Simulation summary

- hexagonal diamond Si in P63/mmc: LDA energy relative to the diamond structure 10.66 meV/atom